Computed values

Decohesion at a (100) layer of iridium atoms substituting for copper in copper (Fm-3m, No. 225) (Ir coverage 3.92 atoms nm⁻² or 1 per 4 primitive 1×1 cells, no net cell charge, cleavage through a 1.79 Å interlayer gap) was studied in RPBE on rescaled r2SCAN geometries (remark: the same calculation in r2SCAN missed its lab check), where its change in relaxed work of separation per Ir atom (bulk-to-surface segregation energy, negative if embrittling) equals 0.65 eV and its relative shift of the relaxed separation work from the pure-crystal value equals 15.5 %.